{"compound": "HoFe3Cu2", "space_group": "P6/mmm", "method": "PBEsol+SOC", "density of states N(E) averaged over approximately EF ± 0.2 eV [states/eV per atom]": 1.744, "maximum local spin moment [Bohr magnetons]": 3.414, "largest magnitude of the atomic orbital moment μL [Bohr magnetons]": 3.963}
{"compound": "CrTl", "space_group": "Fd-3m, no. 227", "method": "LDA", "density of states N(E) averaged over approximately EF ± 0.2 eV [states/eV per atom]": 0.672, "average Fermi velocity [10⁵ m/s]": 5.616, "maximum local spin moment [Bohr magnetons]": 3.535}
{"compound": "NiSc", "space_group": "Pm-3m, no. 221", "method": "OFR2", "density of states N(E) averaged over approximately EF ± 0.2 eV [states/eV per atom]": 0.638, "average Fermi velocity [10⁵ m/s]": 6.290}
{"compound": "SrPd₂Si₂", "space_group": "P4/nmm, no. 129", "method": "PBEsol", "density of states N(E) averaged over approximately EF ± 0.2 eV [states/eV per atom]": 0.462, "shear modulus (VRH average) [GPa]": 40.30, "polycrystalline Young's modulus (Hill) [GPa]": 107.4, "C11 [GPa]": 166.4, "C12 [GPa]": 59.78, "C13 [GPa]": 89.56}
{"compound": "Fe₄CoGa₂", "space_group": "R-3m, no. 166", "method": "LDA", "density of states N(E) averaged over approximately EF ± 0.2 eV [states/eV per atom]": 0.829, "degree of spin polarisation around EF [%]": 18.78, "maximum local spin moment [Bohr magnetons]": 2.020}
{"compound": "SnIn₂Se₂Te₂", "space_group": "I-4m2, no. 119", "method": "WC", "density of states N(E) averaged over approximately EF ± 0.2 eV [states/eV per atom]": 0.324}
{"compound": "MnFe", "space_group": "C2/m, no. 12", "method": "MVS", "density of states N(E) averaged over approximately EF ± 0.2 eV [states/eV per atom]": 1.133, "average Fermi velocity [10⁵ m/s]": 3.272}
{"compound": "Mn₂HgC", "space_group": "R-3m, no. 166", "method": "PBEsol", "density of states N(E) averaged over approximately EF ± 0.2 eV [states/eV per atom]": 0.381, "average Fermi velocity [10⁵ m/s]": 3.102, "degree of spin polarisation around EF [%]": -20.33, "maximum local spin moment [Bohr magnetons]": 2.187}
{"compound": "Au2CuSb", "space_group": "P4/mmm", "method": "HSE06", "density of states N(E) averaged over approximately EF ± 0.2 eV [states/eV per atom]": 0.288, "average Fermi velocity [10⁵ m/s]": 9.559}
{"compound": "Co₄IrNiAl₂", "space_group": "Cmmm, no. 65", "method": "LDA", "density of states N(E) averaged over approximately EF ± 0.2 eV [states/eV per atom]": 1.070, "degree of spin polarisation around EF [%]": -20.69, "maximum local spin moment [Bohr magnetons]": 0.530}
{"compound": "Cu₂CrBr₆", "space_group": "R3, no. 146", "system": "with the lattice vectors of Cu₂CrCl₆", "method": "rev-vdW-DF2+SOC", "density of states N(E) averaged over approximately EF ± 0.2 eV [states/eV per atom]": 0.601, "maximum local spin moment [Bohr magnetons]": 2.772, "largest magnitude of the atomic orbital moment μL [Bohr magnetons]": 0.016}
{"compound": "NbLi₇", "space_group": "Fm-3m, no. 225", "method": "WC", "remark": "doubtful: a missing or small moment may come from starting with too little spin, or none", "density of states N(E) averaged over approximately EF ± 0.2 eV [states/eV per atom]": 1.590}
{"compound": "InGaBi₂", "space_group": "Pmm2, no. 25", "method": "PBEsol", "density of states N(E) averaged over approximately EF ± 0.2 eV [states/eV per atom]": 0.471, "average Fermi velocity [10⁵ m/s]": 9.309}
{"compound": "YbNi₂Ge₂", "space_group": "I4/mmm, no. 139", "system": "-1.5% [001] uniaxial strain", "method": "r²SCAN", "density of states N(E) averaged over approximately EF ± 0.2 eV [states/eV per atom]": 0.584, "strain energy [meV atom⁻¹]": 1.319, "uniaxial normal stress (compression negative) [GPa]": -1.680}
{"compound": "Hf2FeCu3Al2", "space_group": "P3m1", "method": "r²SCAN", "density of states N(E) averaged over approximately EF ± 0.2 eV [states/eV per atom]": 0.696}
{"compound": "Ta₃Co₃Al₂", "space_group": "R32, no. 155", "method": "HSE06", "density of states N(E) averaged over approximately EF ± 0.2 eV [states/eV per atom]": 0.504}
{"compound": "SmB₅C", "space_group": "P4mm, no. 99", "method": "PBEsol", "density of states N(E) averaged over approximately EF ± 0.2 eV [states/eV per atom]": 1.400, "degree of spin polarisation around EF [%]": 91.37, "maximum local spin moment [Bohr magnetons]": 5.502}
{"compound": "Sc₂ZrNiCu₂Al₃", "space_group": "Amm2, no. 38", "system": "+2.25% (100) biaxial strain", "method": "r2SCAN+rVV10", "density of states N(E) averaged over approximately EF ± 0.2 eV [states/eV per atom]": 0.458, "direction-averaged in-plane stress σip (positive for tension) [GPa]": 2.049}
{"compound": "La₂CoNiCu₂Si₄", "space_group": "P4mm, no. 99", "method": "WC", "remark": "doubtful", "density of states N(E) averaged over approximately EF ± 0.2 eV [states/eV per atom]": 0.547}
{"compound": "Ta₄Re", "space_group": "I4/m, no. 87", "method": "optB86b-vdW", "density of states N(E) averaged over approximately EF ± 0.2 eV [states/eV per atom]": 0.810}
{"compound": "K₂TaCl₆", "space_group": "Fm-3m, no. 225", "system": "-1% (110) biaxial strain", "method": "r²SCAN", "density of states N(E) averaged over approximately EF ± 0.2 eV [states/eV per atom]": 0.970, "strain energy [meV atom⁻¹]": 0.768, "direction-averaged in-plane stress σip (positive for tension) [GPa]": -0.354}
{"compound": "TiRu₄Ge₃", "space_group": "I4/mmm, no. 139", "method": "BEEF-vdW", "density of states N(E) averaged over approximately EF ± 0.2 eV [states/eV per atom]": 0.153}
{"compound": "PdAlSn", "space_group": "R3m, no. 160", "system": "with the lattice vectors of PdInSn", "method": "LDA", "density of states N(E) averaged over approximately EF ± 0.2 eV [states/eV per atom]": 0.487, "average Fermi velocity [10⁵ m/s]": 6.890}
{"compound": "Ta3CdN", "space_group": "Cmcm", "method": "PBEsol", "density of states N(E) averaged over approximately EF ± 0.2 eV [states/eV per atom]": 0.412, "shear modulus (VRH average) [GPa]": 89.05, "polycrystalline Young's modulus (Hill) [GPa]": 233.4, "polycrystalline Poisson's ratio ν (Hill average)": 0.310, "vL (polycrystal) [km s⁻¹]": 4.726, "speed of sound (shear waves, polycrystal) [km s⁻¹]": 2.478}